## Cs3RbPt2Bi4 (space group Amm2)
hybrid DFT (HSE06) results
average distance between Rb and its 2 nearest neighbours: 3.346 Å